Simulation summary

Task: estimate the PBE+D3(BJ) result for Sb incorporated on the S sublattice (site 2 of 7) in Mo$_2$W$_2$S$_7$Se (space group P3m1, #156) (sublattice concentration 1/28).
Answer: substitution energy 2.82 eV

Task: estimate the PET-OMat-S+D3(BJ) (machine-learned potential) result for Se incorporated on the I sublattice in wurtzite cuprous iodide (sublattice concentration 1/18).
Answer: substitution energy 0.32 eV

Task: estimate the r2SCAN result for Ge incorporated on the B sublattice (next to 1 N) in B$_2$NP (space group R3m, #160) (sublattice concentration 1/26).
Answer: substitution energy 5.99 eV

Q: What does r2SCAN give for Cd incorporated on the Ga sublattice in GaIn$_3$SbP$_3$ (space group R3m, #160) (sublattice concentration 1/4) (remark: doubtful)?
A: The substitution energy is 0.83 eV.

Task: estimate the r2SCAN+rVV10 result for Sb incorporated on the Si sublattice (site 8 of 9) in GeSi$_3$ (space group P3m1, #156) (sublattice concentration 1/27) (remark: doubtful: it includes the strain energy of another functional's geometry).
Answer: substitution energy 1.14 eV

Q: What does PET-OMat-S (machine-learned potential) give for Ag incorporated on the Zn sublattice in cubic Laves phase Zn$_2$Mg (sublattice concentration 1/16)?
A: The substitution energy is -0.19 eV.

Task: estimate the LDA result for As substituting for Ge in GeSi5 (space group P2/m) (1 in 4).
Answer: substitution energy 0.34 eV

Q: What does MACE-MPA-0 (machine-learned potential) give for Bi incorporated on the Se sublattice (next to 3 Zr) in MoZrSe$_2$Te$_2$ (space group P3m1, #156) (sublattice concentration 1/8) (remark: doubtful: it includes the strain energy of another functional's geometry)?
A: The substitution energy is 2.12 eV.

Task: estimate the rVV10 result for Sb incorporated on the Sn sublattice (site 1 of 2) in Sn$_2$Si$_3$Ge$_5$ (space group Cm, #8) (sublattice concentration 1/6) (remark: doubtful: it includes the strain energy of another functional's geometry).
Answer: substitution energy 0.16 eV

Q: What does PBEsol give for In incorporated on the Ge sublattice in zirconium orthogermanate (ZrGeO$_4$) (space group P4/nbm, #125) (sublattice concentration 1/4)?
A: The substitution energy is 2.73 eV.

Q: What does PBE+D3 give for Pb incorporated on the Al sublattice (next to 3 As and 1 P) in Al$_2$GaP$_2$As (space group P3m1, #156) (sublattice concentration 1/8) (remark: doubtful: the cell isn't fully relaxed)?
A: The substitution energy is 2.40 eV.

Task: estimate the PBEsol result for N incorporated on the C sublattice (site 1 of 2) in Si$_2$CGe (space group P3m1, #156) (sublattice concentration 1/8).
Answer: substitution energy -0.27 eV

Task: estimate the PBEsol result for Cl incorporated on the C sublattice in Zr$_2$CSn MAX phase (sublattice concentration 1/8) (remark: doubtful: it includes the strain energy of another functional's geometry).
Answer: substitution energy 1.29 eV

Task: estimate the PBE result for S substituting for N (site 4 of 8) in GeSi2N4 (space group Pm) (1 in 16).
Answer: substitution energy 4.37 eV

Q: What does SevenNet-l3i5 (machine-learned potential) give for C substituting for N in δ′-NbN (space group P63/mmc) (1 in 18)?
A: The substitution energy is 1.02 eV.

Task: estimate the PBE result for Cl incorporated on the S sublattice in zinc-blende ZnS (space group F$\bar{4}$3m, #216) (sublattice concentration 1/16) (remark: doubtful: it includes the strain energy of another functional's geometry).
Answer: substitution energy 1.68 eV

Q: What does r2SCAN+D3(BJ) give for Sb incorporated on the Te sublattice (site 3 of 3) in Ga$_4$Te$_3$Se (space group P$\bar{3}$m1, #164) (sublattice concentration 1/18) (remark: doubtful)?
A: The substitution energy is 1.24 eV.

Task: estimate the LDA result for Cr incorporated on the vanadium sublattice in rutile vanadium(IV) oxide (space group P4$_2$/mnm, #136) (sublattice concentration 1/8).
Answer: substitution energy 1.40 eV

Task: estimate the PET-OMat-S (machine-learned potential) result for Sn incorporated on the In sublattice in corundum-type indium sesquioxide (space group R$\bar{3}$c, #167) (sublattice concentration 1/12).
Answer: substitution energy 0.31 eV

Task: estimate the r2SCAN result for Y incorporated on the Hf sublattice in Zr$_4$HfO$_{10}$ (space group I4/m, #87) (sublattice concentration 1/4) (remark: doubtful: it includes the strain energy of another functional's geometry).
Answer: substitution energy 2.18 eV

Q: What does RPBE give for Mo incorporated on the Ta sublattice (6-fold site) in Al$_2$Ta$_3$Ti$_3$C$_4$ (space group P$\bar{3}$m1, #164) (sublattice concentration 1/12) (remark: doubtful: it includes the strain energy of another functional's geometry)?
A: The substitution energy is 1.10 eV.

Q: What does r2SCAN give for As incorporated on the Si sublattice in C54 titanium disilicide (biaxial ε$_∥$ = +2.4% on (001), doping level 1/24) (remark: doubtful: it includes the strain energy of another functional's geometry)?
A: The substitution energy is -0.22 eV.

Q: What does PET-OMat-S (machine-learned potential) give for Cd incorporated on the Ga sublattice in Al$_5$GaAs$_6$ (space group P3m1, #156) (sublattice concentration 1/4)?
A: The substitution energy is 0.91 eV.

Q: What does r2SCAN give for Hg incorporated on the In sublattice in Ga$_2$InSc$_3$N$_6$ (space group Cm, #8) (sublattice concentration 1/4) (remark: doubtful: it includes the strain energy of another functional's geometry)?
A: The substitution energy is 3.67 eV.